{"compound": "Ga2Al2BAs5", "space_group": "No. 160", "method": "HISS", "calculated electronic band gap [eV]": 1.12}
{"compound": "Hf2ZrPt3Al3", "space_group": "Amm2", "method": "r²SCAN", "remark": "doubtful: the cells may differ in a second way, such as a distortion that only some of them made, so their differences needn't come from the stated change", "reflectivity R(λ = 589 nm) [%]": 53.11, "optical constant n at 589 nm": 3.411, "extinction coefficient κ (λ = 589 nm)": 3.105, "optical constant n at 193 nm": 1.904, "extinction coefficient κ (λ = 193 nm)": 2.144}
{"compound": "MgY3N", "space_group": "No. 221", "system": "neutral vacant magnesium site, periodic cell with 40 atoms", "method": "GGA-PBEsol", "mean density of states in a window of roughly ±0.4 eV centred on E_F [states/eV per atom]": 0.887}
{"compound": "GaAlSeS", "space_group": "No. 156", "method": "r2SCAN+D3(BJ)", "hole effective mass (harmonic mean over directions) [m_e]": 0.511}
{"compound": "In2Ga2SSe3", "space_group": "No. 6", "system": "2D sheet, number of layers: 2", "method": "HSE06+D3", "cleavage energy E_cl [J/m2]": 0.19}
{"compound": "PuOs2Si2 (100)", "space_group": "No. 139", "system": "thickness t = 6.1 Å", "method": "LDA", "electron work function [eV]": 4.61}
{"compound": "KAt (potassium astatide)", "space_group": "No. 225", "system": "(110) facet, thickness t = 12.7 Å", "method": "WC", "calculated electronic band gap [eV]": 2.72}
{"compound": "ZnIn2Se4", "space_group": "P-42m", "method": "HSE", "calculated electronic band gap [eV]": 1.85, "experiment": "ZnIn2Se4 (phase not stated): band gap 1.82 eV (single crystal, photoelectric measurements)"}
{"compound": "Cs4Co2SeS3F2", "space_group": "No. 8", "method": "GW (G0W0@PBEsol)", "calculated electronic band gap [eV]": 1.29}
{"compound": "Pb8Sn2Se6Te3S", "space_group": "No. 6", "method": "SOGGA", "volume [Å³ per atom]": 28.7}
{"compound": "PtAg3 (100)", "space_group": "No. 139", "system": "thickness t = 4.0 Å", "method": "HSE", "calculated electronic band gap [eV]": 0.00}
{"compound": "SrPd2Ga (10-10)", "space_group": "No. 194", "system": "thickness t = 3.8 Å", "method": "r2SCAN+SOC", "remark": "doubtful: it includes the strain energy of another functional's geometry", "surface energy per unit area [J/m2]": 1.28}
{"compound": "WMo2SnS8", "space_group": "No. 156", "method": "HSEsol", "mean density of states in a window of roughly ±0.4 eV centred on E_F [states/eV per atom]": 0.022}
{"compound": "TiCu2", "space_group": "No. 227", "method": "v2-sregTM", "mean density of states in a window of roughly ±0.4 eV centred on E_F [states/eV per atom]": 1.055, "spin polarization near the Fermi level [%]": 31.58, "maximum local spin moment [μB]": 1.095}
{"compound": "CrV2WN4", "space_group": "No. 187", "system": "substitutional oxygen impurity at the nitrogen site (next to 3 V and 3 W), 1 out of 16", "method": "GGA-PBEsol", "mean density of states in a window of roughly ±0.4 eV centred on E_F [states/eV per atom]": 0.542}
{"compound": "CoPtNi2Al4 (110)", "space_group": "No. 99", "system": "thickness t = 6.1 Å", "method": "PBEsol+DMFT", "long-time d-shell moment in the paramagnet (maximum over sites) [μB]": 0.484, "highest instantaneous on-site magnetic moment of the d electrons [μB]": 1.422, "quasiparticle mass enhancement": 1.516}
{"compound": "TiMoAl2 (010)", "space_group": "No. 44", "system": "thickness t = 6.3 Å", "method": "PET-OMat-S (machine-learned potential)", "surface energy per unit area [J/m2]": 1.84}
{"compound": "Nb2Ru6B", "space_group": "No. 225", "method": "HSE12", "calculated electronic band gap [eV]": 0.00}
{"compound": "HgSe (mercury(II) selenide)", "space_group": "No. 31", "system": "(100) facet, thickness t = 9.8 Å", "method": "HSE", "average nearest-neighbour interatomic distance [Å]": 2.624, "vertical distance between the film's topmost and bottommost nuclei [Å]": 8.791, "shortest nearest-neighbor distance [Å]": 2.599}
{"compound": "Hf2Ti3VN6", "space_group": "Pm", "system": "neutral Hf-on-Ti antisite (site 2 of 3), 24-atom cell", "method": "r²SCAN", "mean radial displacement of the defect's first coordination shell (positive outward) [Å]": 0.026, "largest atomic shift in the host crystal [Å]": 0.057}
{"compound": "Nb2Pt2S7Br", "space_group": "No. 156", "system": "intermediate defect pair", "method": "HSE06+D3(BJ)", "remark": "doubtful: the average over energy may be far from the value at the Fermi level itself, and can even change the other way", "mean density of states in a window of roughly ±0.4 eV centred on E_F [states/eV per atom]": 0.294}
{"compound": "Al6C3N2", "space_group": "No. 166", "system": "substitutional rhodium impurity at the aluminum site (next to 1 N), 1 out of 24", "method": "GGA-PBEsol", "remark": "doubtful: the moment doesn't fit the electron count, so bands are partly filled on this k-mesh", "net spin magnetic moment per cell [μB]": 0.642, "maximum local spin moment [μB]": 0.231}
{"compound": "Ti2CoCu (110)", "space_group": "No. 99", "system": "thickness t = 4.3 Å", "method": "r²SCAN", "average nearest-neighbour interatomic distance [Å]": 2.357, "vertical distance between the film's topmost and bottommost nuclei [Å]": 2.304, "shortest nearest-neighbor distance [Å]": 2.245}
{"compound": "MgSc2Au4In", "space_group": "R-3m", "system": "(11-20) surface, 4.7 Å film", "method": "AM05", "remark": "doubtful: it includes the strain energy of another functional's geometry", "surface energy per unit area [J/m2]": 1.25}
{"compound": "Hf5Zn (010)", "space_group": "No. 65", "system": "thickness t = 6.5 Å", "method": "r2SCAN+SOC", "remark": "doubtful: it includes the strain energy of another functional's geometry", "surface energy per unit area [J/m2]": 2.21}
{"compound": "HfWO4", "system": "(100)-oriented film, ~10 Å thick ({110} of the parent tetragonal lattice), outermost O replaced by Se", "method": "r²SCAN", "mean density of states in a window of roughly ±0.2 eV centred on E_F [states/eV per atom]": 0.520}
{"compound": "Hf2CrSi2 (100)", "space_group": "No. 127", "system": "thickness t = 9.6 Å", "method": "GGA-PBEsol", "average nearest-neighbour interatomic distance [Å]": 2.526, "vertical distance between the film's topmost and bottommost nuclei [Å]": 8.457, "shortest nearest-neighbor distance [Å]": 2.405}
{"compound": "3C-germanium carbide", "method": "r²SCAN", "compression modulus [GPa]": 190}
{"compound": "PdZrMoSe6", "space_group": "No. 8", "system": "neutral vacant selenium site (site 4 of 6), vs. pure elements, 27 atoms/cell", "method": "rVV10", "defect formation energy [eV]": 0.97}
{"compound": "CaLaCo4P4", "space_group": "No. 123", "method": "HSE", "mean density of states in a window of roughly ±0.4 eV centred on E_F [states/eV per atom]": 0.349, "spin polarization near the Fermi level [%]": 1.86, "maximum local spin moment [μB]": 1.000}
{"compound": "CoNi2Cu2Al5 (110)", "space_group": "No. 99", "system": "thickness t = 4.1 Å", "method": "HSE", "calculated electronic band gap [eV]": 0.00}
{"compound": "Fe5Pt4Pd", "space_group": "P4/mmm", "system": "(110) surface, 3.8 Å film", "method": "GGA-PBEsol", "net magnetization [μB/atom]": 1.79}